r2SCAN+rVV10 run on PtTe (R-3m), dilute Cu solute (remark: it replaces Pt; with a chemical potential of -0.08 eV for the replaced atom) finished: heat of solution from its element = 0.93 eV
r2SCAN meta-GGA run on La6Pd13Zn4 (Im-3m, No. 229), Si at infinite dilution (remark: it replaces Zn; with a chemical potential of -0.63 eV for the replaced atom) finished: heat of solution from its element = -0.83 eV
r2SCAN meta-GGA run on Nb4Ni2N (Fd-3m, No. 227), Mn at infinite dilution (remark: it replaces Ni; with a chemical potential of -0.68 eV for the replaced atom) finished: heat of solution from its element = -0.11 eV
r2SCAN meta-GGA run on ZrGe2 (Cmcm), dilute Au solute (remark: it replaces Ge; with a chemical potential of -0.13 eV for the replaced atom) finished: heat of solution from its element = -0.25 eV
r2SCAN meta-GGA run on TiBi2 (Fddd, No. 70), Sn at infinite dilution (remark: it replaces Bi; with a chemical potential of 0.0 eV for the replaced atom) finished: heat of solution from its element = -0.23 eV
r2SCAN meta-GGA run on SrPtGe (P2_13, No. 198), Y at infinite dilution (remark: it replaces Sr; with a chemical potential of -1.69 eV for the replaced atom) finished: heat of solution from its element = -1.48 eV
r2SCAN meta-GGA run on La2BiO2 (I4/mmm), dilute Ba solute (remark: it replaces La; with a chemical potential of -3.55 eV for the replaced atom) finished: heat of solution from its element = -2.17 eV
r2SCAN meta-GGA run on Ti7SiN8 (Fm-3m, No. 225), Cu at infinite dilution (remark: it replaces Si; with a chemical potential of 0.0 eV for the replaced atom) finished: heat of solution from its element = -0.13 eV
r2SCAN meta-GGA run on WC-type niobium nitride, Ru at infinite dilution (remark: it replaces Nb; with a chemical potential of -1.63 eV for the replaced atom) finished: heat of solution from its element = 2.19 eV
r2SCAN meta-GGA run on α-Ta2C (P-3m1), dilute Ca solute on Ta's site (remark: with a chemical potential of -0.64 eV for the replaced atom) finished: heat of solution from its element = 2.91 eV
r2SCAN meta-GGA run on Ti3SiN (Cmcm, No. 63), dilute O-for-N substitution (remark: with a chemical potential of -4.2 eV for the replaced atom) finished: heat of solution from its element = -5.77 eV
r2SCAN meta-GGA run on H-phase Ti2AlC, In at infinite dilution (remark: it replaces Al; with a chemical potential of -0.83 eV for the replaced atom) finished: heat of solution from its element = -0.77 eV
r2SCAN meta-GGA run on BaAu2 (P6/mmm, No. 191), Cr at infinite dilution (remark: it replaces Au; with a chemical potential of -0.87 eV for the replaced atom) finished: heat of solution from its element = 0.88 eV
r2SCAN meta-GGA run on Y3Ag2Al7 (R-3m, No. 166), Sn at infinite dilution (remark: it replaces Al; with a chemical potential of -0.44 eV for the replaced atom) finished: heat of solution from its element = -0.01 eV
r2SCAN meta-GGA run on P-Ti3AlC, Si at infinite dilution (remark: it replaces Al; with a chemical potential of -0.95 eV for the replaced atom) finished: heat of solution from its element = -0.96 eV
r2SCAN meta-GGA run on Ni3Sn4 (C2/m, No. 12), Zr at infinite dilution (remark: it replaces Sn; with a chemical potential of 0.0 eV for the replaced atom) finished: heat of solution from its element = -0.66 eV